[r2SCAN+rVV10] HF-dosed hydroxylated m-HfO2(001), 7.6 bridging OH/nm² before dosing and 0.9 HF/nm² adsorbed, A = 1.05 nm² per surface cell: E_vac(modified) − E_vac(unmodified), each relative to the potential deep in the slab = -0.28 eV
[RPBE//r2SCAN+rVV10] H adsorbed on clean Ge(100)-p(2×2) with tilted dimers, 1.6 atoms/nm², A = 1.28 nm² per surface cell (remark: r2SCAN+rVV10 missed its lab check on level shifts): E_vac(modified) − E_vac(unmodified), each relative to the potential deep in the slab = 0.00 eV
[HSE06//r2SCAN+rVV10] chlorine-exchanged hydroxylated α-Al2O3(0001) (15.3 bridging OH nm⁻², 0.7 nm⁻² of them replaced by Cl), A = 1.37 nm² per surface cell: E_vac(modified) − E_vac(unmodified), each relative to the potential deep in the slab = 0.58 eV
[HSE06//r2SCAN+rVV10] rearranged form of α-cristobalite SiO2(101) with NH2, after replacing 0.6 NH2 per nm² by Cl, A = 1.63 nm² per surface cell (remark: the surface is metastable, as it has a lower form): E_vac(modified) − E_vac(unmodified), each relative to the potential deep in the slab = 0.28 eV
[RPBE//r2SCAN+rVV10] fluorinated monoclinic ZrO2(001), with 7.5 bridging F per nm², after adsorbing 7.5 HF per nm², 1.07 nm² cell (remark: a rebuilt layer, which a real surface needn't reach): E_vac(modified) − E_vac(unmodified), each relative to the potential deep in the slab = -0.19 eV
[RPBE//r2SCAN+rVV10] anatase TiO2(101) after O-to-Br exchange of 0.9 O atoms/nm² (2 Br per O removed), starting from the clean surface, A = 1.16 nm² per surface cell: E_vac(modified) − E_vac(unmodified), each relative to the potential deep in the slab = 0.48 eV
[RPBE//r2SCAN+rVV10] 2D monolayer MoS2 with substituted S sites at an areal density of 5.7 nm⁻² (2 O per site), A = 1.40 nm² per surface cell (remark: a rebuilt layer, which a real surface needn't reach): E_vac(modified) − E_vac(unmodified), each relative to the potential deep in the slab = 1.68 eV
[r2SCAN+rVV10] HF-adsorbed hydroxylated β-Ga2O3(010) (4.4 HF/nm² on a surface with 5.8 terminal and 5.8 bridging OH/nm²), A = 1.37 nm² per surface cell: E_vac(modified) − E_vac(unmodified), each relative to the potential deep in the slab = 0.10 eV
[RPBE//r2SCAN+rVV10] originally bare (10-10) face of wurtzite-type ZnO after uptake of 8.9 HBr molecules per square nanometer, A = 1.34 nm² per surface cell (remark: a rebuilt layer, which a real surface needn't reach): E_vac(modified) − E_vac(unmodified), each relative to the potential deep in the slab = 1.39 eV
[r2SCAN+rVV10] initially bare AlN(10-10) surface at HBr coverage of 1.1 nm⁻², A = 0.93 nm² per surface cell: E_vac(modified) − E_vac(unmodified), each relative to the potential deep in the slab = 0.60 eV
[rev-vdW-DF2//r2SCAN+rVV10] (2×1)-reconstructed Si(100) with one Cl on every dimer atom after Cl→F exchange of 0.8 per nm², A = 1.18 nm² per surface cell (remark: r2SCAN+rVV10 missed its lab check on level shifts): E_vac(modified) − E_vac(unmodified), each relative to the potential deep in the slab = 0.05 eV
[RPBE//r2SCAN+rVV10] originally pristine β-phase Si3N4(10-10) surface that has adsorbed 6.8 HF per square nanometer, A = 1.32 nm² per surface cell (remark: a rebuilt layer, which a real surface needn't reach): E_vac(modified) − E_vac(unmodified), each relative to the potential deep in the slab = -0.56 eV
[r2SCAN+rVV10] hydroxylated bixbyite In2O3(111) [3.4 bridging OH nm⁻², 0.6 OH nm⁻² → Br], A = 1.78 nm² per surface cell: E_vac(modified) − E_vac(unmodified), each relative to the potential deep in the slab = 0.37 eV
[RPBE//r2SCAN+rVV10] MgO(111) (hydroxylated, initial bridging OH: 13.1 nm⁻², OH replaced by Cl: 9.8 nm⁻²), A = 0.92 nm² per surface cell (remark: a rebuilt layer, which a real surface needn't reach; this coverage is unstable against its neighbours, or a lower structure was missed): E_vac(modified) − E_vac(unmodified), each relative to the potential deep in the slab = 4.11 eV
[HSE06//r2SCAN+rVV10] InGaZnO4 (amorphous, OH-terminated, rearranged) with Cl substituted for OH at an areal density of 3.4 nm⁻², A = 1.16 nm² per surface cell (remark: a rebuilt layer, which a real surface needn't reach; one patch of a glass that a learned potential made): E_vac(modified) − E_vac(unmodified), each relative to the potential deep in the slab = 0.76 eV
[HSE06//r2SCAN+rVV10] initially bare rutile SnO2(110), after replacing 0.8 O per nm² by 2 Cl each, 1.29 nm² cell (remark: sensitive to the slab's thickness): E_vac(modified) − E_vac(unmodified), each relative to the potential deep in the slab = 0.17 eV
[HSE06//r2SCAN+rVV10] hydroxylated (111) surface of bixbyite Y2O3 with 3.1 bridging OH groups per nm², following adsorption of 3.1 HF per nm², A = 1.94 nm² per surface cell (remark: a rebuilt layer, which a real surface needn't reach): E_vac(modified) − E_vac(unmodified), each relative to the potential deep in the slab = -0.42 eV
[RPBE//r2SCAN+rVV10] F-substituted hydroxylated hexagonal La2O3(0001) (rearranged OH termination, 2.5 OH replaced per nm²), A = 1.20 nm² per surface cell: E_vac(modified) − E_vac(unmodified), each relative to the potential deep in the slab = -0.08 eV